| Compound | System | Theory | Remark | ΔE_B(Ga 1s, initial state) with respect to the pristine-film Ga average [eV] | Initial-state ΔBE(Ga 1s) vs. the same atom without the defect [eV] |
|---|---|---|---|---|---|
| underdense amorphous InGaZnO4 of density 5.24 g/cm³ | Ga atom (bonded to 4 O; 2.42 Å from the defect) at interstitial H (charge +1; as a hydroxyl; nearest metals Ga at 2.4 Å, Ga at 2.5 Å, Ga at 2.5 Å, Ga at 2.6 Å and Zn at 2.8 Å) | r²SCAN | not checked against measurements; a learned potential made the glass; without the cell's charged background, about 0.2 eV higher per unit of positive charge; with the core hole its sign may differ | 0.01 | 0.25 |